{"formula": "Fe2Ni3", "sg": "Immm", "xc": "DFT (LDA)", "remark": "doubtful: it includes the strain energy of another functional's geometry", "formation energy [eV/atom]": 0.01}
{"formula": "WMoS₄", "sg": "C2/m, monoclinic", "case": "sheet, 1L", "xc": "TPSS", "remark": "doubtful: it includes the strain energy of another functional's geometry", "formation energy [eV/atom]": -0.84}
{"formula": "Sr₃ZrHf₂O₉", "sg": "Cmmm, orthorhombic", "xc": "revPBE", "remark": "doubtful: it includes the strain energy of another functional's geometry", "formation energy [eV/atom]": -3.10}
{"formula": "CdZnTe₂", "sg": "P3m1, trigonal", "xc": "PET-OMat-S+D3(BJ) (machine-learned potential)", "formation energy [eV/atom]": -0.35}
{"formula": "InSc₂N₃", "sg": "Immm, orthorhombic", "xc": "DFT (PBEsol)", "formation energy [eV/atom]": -1.30}
{"formula": "In₂NAs", "sg": "R3m, rhombohedral", "xc": "DFT (r2SCAN)", "remark": "doubtful: it includes the strain energy of another functional's geometry", "formation energy [eV/atom]": 0.02}
{"formula": "GdY₅", "sg": "Amm2, orthorhombic", "xc": "SevenNet-l3i5 (machine-learned potential)", "formation energy [eV/atom]": 0.00}
{"formula": "V₄Fe₄Bi₃As", "sg": "P4̄3m, cubic", "xc": "DFT (PBEsol)", "formation energy [eV/atom]": 0.03}
{"formula": "HfWO₅", "sg": "Pm, monoclinic", "xc": "DFT (r2SCAN)", "formation energy [eV/atom]": -2.85}
{"formula": "ScRuP", "sg": "P6̄2m, hexagonal", "xc": "DFT (LDA)", "formation energy [eV/atom]": -1.32}
{"formula": "In3GaP2Sb2", "sg": "Fmm2", "xc": "PBE+D3(BJ)", "formation energy [eV/atom]": -0.11}
{"formula": "Si₃Ge₂Sn", "sg": "Imm2, orthorhombic", "xc": "DFT (PBE)", "remark": "doubtful: it includes the strain energy of another functional's geometry", "formation energy [eV/atom]": 0.10}